CTAS (Ca$_3$Al$_3$Si$_2$TaO$_{14}$) was studied in r2SCAN meta-GGA, where its highest Γ-point phonon frequency of the simulation cell equals 1000 cm-1.

GaAlO3 [Cm] was studied in r2SCAN meta-GGA, where its highest Γ-point phonon frequency of the simulation cell equals 861.3 cm-1.

Within r2SCAN+D3(BJ), CaCl$_2$ (calcium dichloride) [R$\bar{3}$m] is found to have a highest Γ-point phonon frequency of the simulation cell of 296.0 cm-1.

the Ti-Ag compound TiAg$_2$ [P6/mmm] was studied in EAM (force field), where its highest Γ-point phonon frequency of the simulation cell equals 274.9 cm-1.

Within DFT (PBEsol), the lithium barium phosphide LiBaP [P$\bar{6}$m2] is found to have a highest Γ-point phonon frequency of the simulation cell of 384.1 cm-1.

Within r2SCAN meta-GGA, SnO$_2$ (tin(IV) oxide) [Fddd] is found to have a highest Γ-point phonon frequency of the simulation cell of 756.4 cm-1.

the osmium gallium chloride OsGaCl$_6$ [R$\bar{3}$m] was studied in r2SCAN meta-GGA (remark: not the ground state), where its highest Γ-point phonon frequency of the simulation cell equals 341.1 cm-1 and its largest atomic spin magnetic moment equals 0.695 μB.

Within PET-OMat-S (machine-learned potential), the Ni-Ag-In compound NiAgIn$_2$ [P$\bar{3}$m1] is found to have a highest Γ-point phonon frequency of the simulation cell of 196.0 cm-1.